Task: estimate the optB88-vdW result for Na2LaYTe3S in Pm (remark: doubtful: it includes the strain energy of another functional's geometry).
Answer: formation energy referenced to the P2/m phases of Na2LaYS4 and Na2LaYTe4 36.15 meV/atom

Q: What does r²SCAN give for Na2LaYTeS3 in Pm?
A: The formation energy referenced to the P2/m phases of Na2LaYS4 and Na2LaYTe4 is 42.20 meV/atom.